We ran r²SCAN on Nb3Co5B2 (space group P4/mbm) and found that its plasma frequency is 2.29 eV, its root-mean-square Fermi velocity is 2.02 ×10⁵ m/s, its λ × ρ_0 is 22.6 ×10⁻¹⁶ Ω m², its min. plasma freq. is 1.89 eV, its maximum plasma frequency is 2.93 eV and its ρλ along the most favorable axis is 14.9 ×10⁻¹⁶ Ω m². We ran r²SCAN on ScAu2Sn (space group Cmcm) and found that its plasma frequency is 4.25 eV, its root-mean-square Fermi velocity is 7.32 ×10⁵ m/s, its λ × ρ_0 is 20.7 ×10⁻¹⁶ Ω m², its min. plasma freq. is 3.18 eV, its maximum plasma frequency is 5.64 eV and its ρλ along the most favorable axis is 12.2 ×10⁻¹⁶ Ω m². We ran r²SCAN on Yb3Ir3Ga8 (space group Immm) and found that its plasma frequency is 2.94 eV, its root-mean-square Fermi velocity is 2.60 ×10⁵ m/s, its λ × ρ_0 is 18.7 ×10⁻¹⁶ Ω m², its min. plasma freq. is 2.26 eV, its maximum plasma frequency is 3.38 eV and its ρλ along the most favorable axis is 14.3 ×10⁻¹⁶ Ω m². When Zr3Ni (space group P4/mmm) is calculated with r²SCAN, the plasma frequency is 3.96 eV, the root-mean-square Fermi velocity is 3.81 ×10⁵ m/s, the λ × ρ_0 is 12.9 ×10⁻¹⁶ Ω m², the min. plasma freq. is 3.82 eV, the maximum plasma frequency is 4.04 eV and the ρλ along the most favorable axis is 12.7 ×10⁻¹⁶ Ω m². We ran r2SCAN+rVV10 on BaIn2Sb (space group P4mm) and found that its plasma frequency is 2.96 eV, its root-mean-square Fermi velocity is 7.10 ×10⁵ m/s, its λ × ρ_0 is 40.8 ×10⁻¹⁶ Ω m², its min. plasma freq. is 0.88 eV, its maximum plasma frequency is 3.57 eV and its ρλ along the most favorable axis is 28.3 ×10⁻¹⁶ Ω m². When Ca2Co2Rh2IrB4 (space group Fmmm) is calculated with r²SCAN, the plasma frequency is 3.22 eV, the root-mean-square Fermi velocity is 3.54 ×10⁵ m/s, the λ × ρ_0 is 19.1 ×10⁻¹⁶ Ω m², the min. plasma freq. is 2.84 eV, the maximum plasma frequency is 3.49 eV and the ρλ along the most favorable axis is 18.0 ×10⁻¹⁶ Ω m². When Tl3Se2S (space group Immm) is calculated with r2SCAN+rVV10, the plasma frequency is 5.19 eV, the root-mean-square Fermi velocity is 8.34 ×10⁵ m/s, the λ × ρ_0 is 16.1 ×10⁻¹⁶ Ω m², the min. plasma freq. is 3.83 eV, the maximum plasma frequency is 5.79 eV and the ρλ along the most favorable axis is 13.1 ×10⁻¹⁶ Ω m². We ran r2SCAN+rVV10 on ZnSnBiSb (space group R3m) and found that its plasma frequency is 2.02 eV, its root-mean-square Fermi velocity is 6.07 ×10⁵ m/s, its λ × ρ_0 is 76.5 ×10⁻¹⁶ Ω m², its min. plasma freq. is 1.93 eV, its maximum plasma frequency is 2.06 eV and its ρλ along the most favorable axis is 72.2 ×10⁻¹⁶ Ω m². When Ca8PdSn2 (space group C2/m) is calculated with r²SCAN, the plasma frequency is 1.90 eV, the root-mean-square Fermi velocity is 3.57 ×10⁵ m/s, the λ × ρ_0 is 51.8 ×10⁻¹⁶ Ω m², the min. plasma freq. is 1.41 eV, the maximum plasma frequency is 2.24 eV and the ρλ along the most favorable axis is 35.6 ×10⁻¹⁶ Ω m². When Y2Cu4GeSi3 (space group P-4m2) is calculated with r²SCAN, the plasma frequency is 4.89 eV, the root-mean-square Fermi velocity is 6.65 ×10⁵ m/s, the λ × ρ_0 is 14.4 ×10⁻¹⁶ Ω m², the min. plasma freq. is 4.50 eV, the maximum plasma frequency is 5.07 eV and the ρλ along the most favorable axis is 13.5 ×10⁻¹⁶ Ω m². We ran r²SCAN on Zr2Cr4Co3C3 (space group C2/c) and found that its plasma frequency is 1.77 eV, its root-mean-square Fermi velocity is 1.56 ×10⁵ m/s, its λ × ρ_0 is 27.5 ×10⁻¹⁶ Ω m², its min. plasma freq. is 1.31 eV, its maximum plasma frequency is 2.01 eV and its ρλ along the most favorable axis is 22.2 ×10⁻¹⁶ Ω m². We ran r²SCAN on Ba6CuIn2N (space group C2/m) and found that its plasma frequency is 1.82 eV, its root-mean-square Fermi velocity is 2.94 ×10⁵ m/s, its λ × ρ_0 is 46.6 ×10⁻¹⁶ Ω m², its min. plasma freq. is 1.66 eV, its maximum plasma frequency is 1.90 eV and its ρλ along the most favorable axis is 42.2 ×10⁻¹⁶ Ω m². When RuZnSb6 (space group C2/m) is calculated with r2SCAN+rVV10, the plasma frequency is 2.37 eV, the root-mean-square Fermi velocity is 3.43 ×10⁵ m/s, the λ × ρ_0 is 33.4 ×10⁻¹⁶ Ω m², the min. plasma freq. is 1.91 eV, the maximum plasma frequency is 2.96 eV and the ρλ along the most favorable axis is 23.4 ×10⁻¹⁶ Ω m². When NdMgSn (space group I4/mmm) is calculated with r²SCAN, the plasma frequency is 2.85 eV, the root-mean-square Fermi velocity is 4.58 ×10⁵ m/s, the λ × ρ_0 is 29.3 ×10⁻¹⁶ Ω m², the min. plasma freq. is 2.06 eV, the maximum plasma frequency is 3.17 eV and the ρλ along the most favorable axis is 24.5 ×10⁻¹⁶ Ω m². When AgGaAl (space group I4mm) is calculated with r²SCAN, the plasma frequency is 9.35 eV, the root-mean-square Fermi velocity is 12.7 ×10⁵ m/s, the λ × ρ_0 is 7.53 ×10⁻¹⁶ Ω m², the min. plasma freq. is 8.41 eV, the maximum plasma frequency is 9.78 eV and the ρλ along the most favorable axis is 6.88 ×10⁻¹⁶ Ω m². When SrMgGaGe2 (space group I-4m2) is calculated with r²SCAN, the plasma frequency is 4.54 eV, the root-mean-square Fermi velocity is 7.48 ×10⁵ m/s, the λ × ρ_0 is 19.2 ×10⁻¹⁶ Ω m², the min. plasma freq. is 3.16 eV, the maximum plasma frequency is 6.47 eV and the ρλ along the most favorable axis is 9.89 ×10⁻¹⁶ Ω m². When Mg8IrAu2 (space group C2/m) is calculated with r²SCAN, the plasma frequency is 5.37 eV, the root-mean-square Fermi velocity is 7.71 ×10⁵ m/s, the λ × ρ_0 is 14.0 ×10⁻¹⁶ Ω m², the min. plasma freq. is 4.45 eV, the maximum plasma frequency is 5.92 eV and the ρλ along the most favorable axis is 11.7 ×10⁻¹⁶ Ω m². When Pd6AuIn2 (space group C2/m) is calculated with r²SCAN, the plasma frequency is 5.71 eV, the root-mean-square Fermi velocity is 6.98 ×10⁵ m/s, the λ × ρ_0 is 11.3 ×10⁻¹⁶ Ω m², the min. plasma freq. is 5.37 eV, the maximum plasma frequency is 5.93 eV and the ρλ along the most favorable axis is 11.0 ×10⁻¹⁶ Ω m². When AgZn2In (space group Cm) is calculated with r²SCAN, the plasma frequency is 8.40 eV, the root-mean-square Fermi velocity is 13.5 ×10⁵ m/s, the λ × ρ_0 is 9.77 ×10⁻¹⁶ Ω m², the min. plasma freq. is 6.50 eV, the maximum plasma frequency is 9.24 eV and the ρλ along the most favorable axis is 8.34 ×10⁻¹⁶ Ω m². When La2Ru3 (space group Cmce) is calculated with r²SCAN, the plasma frequency is 2.64 eV, the root-mean-square Fermi velocity is 3.63 ×10⁵ m/s, the λ × ρ_0 is 28.5 ×10⁻¹⁶ Ω m², the min. plasma freq. is 1.03 eV, the maximum plasma frequency is 3.31 eV and the ρλ along the most favorable axis is 19.1 ×10⁻¹⁶ Ω m². We ran r²SCAN on Pd5PbSi (space group P4/mmm) and found that its plasma frequency is 3.27 eV, its root-mean-square Fermi velocity is 6.72 ×10⁵ m/s, its λ × ρ_0 is 33.0 ×10⁻¹⁶ Ω m², its min. plasma freq. is 3.19 eV, its maximum plasma frequency is 3.44 eV and its ρλ along the most favorable axis is 27.7 ×10⁻¹⁶ Ω m². When Ti3PtN (space group Pm-3m) is calculated with r²SCAN, the plasma frequency is 3.64 eV, the root-mean-square Fermi velocity is 3.99 ×10⁵ m/s and the λ × ρ_0 is 16.2 ×10⁻¹⁶ Ω m². When B19 Ti2NiCu (space group Pmm2) is calculated with r²SCAN, the plasma frequency is 3.09 eV, the root-mean-square Fermi velocity is 3.12 ×10⁵ m/s, the λ × ρ_0 is 17.0 ×10⁻¹⁶ Ω m², the min. plasma freq. is 1.79 eV, the maximum plasma frequency is 4.70 eV and the ρλ along the most favorable axis is 7.59 ×10⁻¹⁶ Ω m². We ran r²SCAN on LaRu2As2 (space group I4/mmm) and found that its plasma frequency is 4.21 eV, its root-mean-square Fermi velocity is 5.29 ×10⁵ m/s, its λ × ρ_0 is 15.1 ×10⁻¹⁶ Ω m², its min. plasma freq. is 3.48 eV, its maximum plasma frequency is 5.39 eV and its ρλ along the most favorable axis is 9.26 ×10⁻¹⁶ Ω m².